Task: estimate the DFT-PBEsol result for HfIr3Rh3As4 [Amm2] (remark: doubtful: it includes the strain energy of another functional's geometry).
Answer: ΔHf -0.4 eV atom⁻¹

Task: estimate the DFT-PBEsol result for In3AlN3P [Pm].
Answer: ΔHf -0.2 eV atom⁻¹

Task: estimate the SevenNet-0 (machine-learned potential) result for SrAg4PBi [R3m].
Answer: ΔHf -0.2 eV atom⁻¹

Q: What does PBE+D3(BJ) give for ordered W0.5Mo0.5PBr [P-6m2]?
A: The ΔHf is 0.1 eV atom⁻¹.

Q: What does AM05 give for Cu4S2TeSe [P-6m2] (remark: doubtful: it includes the strain energy of another functional's geometry)?
A: The ΔHf is 0.0 eV atom⁻¹.

Q: What does PBE+D3(BJ) give for PtSSe [P1]?
A: The ΔHf is -0.4 eV atom⁻¹.

Q: What does DFT-PBE give for Al4HfZrC5 [R3m]?
A: The ΔHf is -0.5 eV atom⁻¹.

Q: What does DFT-PBEsol give for Pd2AuHg [Fm-3m] (remark: doubtful: it includes the strain energy of another functional's geometry)?
A: The ΔHf is -0.2 eV atom⁻¹.